1. β-silicon nitride in No. 176, N on the Si site, charge +1, Cs symmetry, atom: the defect's N, with 4 N as neighbours: r²SCAN on-site force constant along the stiffest axis (all other atoms fixed) 21.9 eV/Å², middle eigenvalue of the on-site force-constant matrix with all other atoms held fixed 21.8 eV/Å², lowest eigenvalue of the single-atom Hessian (all other atoms frozen) 18.3 eV/Å²
2. reaction TiCl3(NCO)(g) + e⁻ → TiCl3⁺(g) + NCO(g) + 2e⁻: B2GP-PLYP-D3(BJ)//ωB97X-D3(BJ) (remark: not checked against measurements) 0 K thermochemical threshold energy 13.06 eV
3. single vacancy at the (100) surface of face-centered cubic copper, extended 175-site supercell, bulk-truncated surface: RPBE (remark: not checked against measurements) formation energy referenced to the bulk 0.44 eV
4. pristine RuAl(110), O atom (bonded to 2 H, and to Ru of the surface) of intact adsorbed H2O, surface concentration Γ = 1.00 nm⁻²: r2SCAN+rVV10 d(O–H) 0.96 Å, distance from adsorbate O to the bonded surface Ru atom 2.30 Å, height h above the top non-H atom of the adsorbate-free slab 2.4 Å
5. regular indium–oxygen bond near the interface of amorphous SiO2 deposited on amorphous InGaZnO4 (model 2), 0.2 Å into the amorphous SiO2 from interface 2, total charge 0, reaction: In-O + H2O → In-OH + H-O: HSE06 + transition-state theory with a kT/h prefactor (remark: one path at one site in one model; the bonds that change differ from those named; the reactants have a lower arrangement; not checked against measurements) log₁₀ of the forward reaction rate (s⁻¹) including zero-point energy at 125 °C 3.8, log₁₀ of the forward reaction rate (s⁻¹) including zero-point energy at 400 °C 7.7
6. self-trapped holes (a peroxide at charge +2) in amorphous In-Ga-Zn oxide (In:Ga:Zn = 10:1:1), on atoms within a few Å of an O site at the top of the valence band, originally bonded to Ga at 1.90 Å, Zn at 2.07 Å, In at 2.20 Å, In at 2.27 Å, Fermi level at the conduction band minimum, against the perfect film: r²SCAN (remark: a learned potential made the glass; not checked against measurements, and a related check on crystals missed; a single hole may be bound too weakly; one site in one model) charged-state formation energy (q = +1) 0.88 eV
7. F_O in amorphous In-Ga-Zn-O (In:Ga:Zn = 1:1:2), at an O site with original bond lengths of 1.88 and 1.88 Å (Zn–O) and 2.08 Å (In–O): HISS (remark: a learned potential made the glass; not checked against measurements; one site in one model; may include the glass's own relaxation; includes a lasting rearrangement of the glass) E_c − ε(+/-) -0.34 eV
8. Si-Si bond oxidation by H2O2 in water (silicon cluster model SiH2(SiH3)-SiH3), 3 further explicit waters, etchant at 1 mol/L, a second alternative to the lowest path found, one-step oxidation: PBE0-D3(BJ)/SMD//B3LYP-D4 (remark: this method missed its lab check) activation free energy at 25 °C (largest rise from the reactants or any earlier minimum) 123.1 kJ mol⁻¹